Calculations on orthorhombic Bi2 Ga1 K3 (space group Ibam, No. 72) with r2SCAN+rVV10 yield an EFG Vzz (Ga) of 0.72 ×10²¹ V/m², an EFG asymmetry parameter η at the Ga site of 0.49, a magnitude of the Ga quadrupole coupling constant of 2.96 MHz, a highest pure quadrupole resonance frequency of gallium of 1.54 MHz, an EFG Vzz (Bi) of -55.2 ×10²¹ V/m² and an EFG asymmetry parameter η at the Bi site of 0.42.